| Crystal | Case | Method | Remark | Result |
|---|---|---|---|---|
| Si-terminated C49-TiSi₂(021) (axes a < c < b) under thermal ALD of TiSi₂ with Ti(CH₃CH(CH₃)O)4 and Si₃H₈ pulses in that sequence | doses: 10 Pa for 2 s then 100 Pa for 10 s, with 5 s purges | a mean-field microkinetic model on optB88-vdW//rev-vdW-DF2 (worse than guessing on published processes) | this model missed its lab check; growth from the precursor alone may be false; the model has no sink for the precursor's carbon, so any that stays limits growth; no growth of TiSi2, with solid SiC favoured; that may be false, as this functional puts deposition too far uphill | net Si growth per cycle at 400 °C 0.00 atoms/nm²; net Ti growth per cycle at 400 °C 0.00 atoms/nm² |
| thermal ALD of PtSi on Si-terminated PtSi(011) (axes b < a < c) from Pt(acac)2, then Si2Cl6, then H2 | doses: 10 Pa for 2 s then 100 Pa for 10 s then 100 Pa for 10 s, with 5 s purges, acac: acetylacetonate | a mean-field microkinetic model on optB88-vdW//rev-vdW-DF2 (worse than guessing on published processes) | this model missed its lab check; the model has no sink for the precursor's carbon, so any that stays limits growth; saturation is unsure, as dense layers rebuild the surface; no growth of PtSi, with solid SiO2 favoured; that may be false, as this functional puts deposition too far uphill | net Si growth per cycle at 400 °C 0.043 atoms/nm² |